First-principles data

## cubic Cu (space group Fm-3m), solute element Mn at the (111)-oriented free surface, unreconstructed (332) vicinal face, close-packed B ledges with triangular microfacets, 11.7 Å terraces, Mn(ad) in an hcp hollow on the terrace, one per 7.6 Å of ledge
GGA-PBEsol results
remark: converged only to about 0.04 eV
change in the work function from the clean surface's: -0.60 eV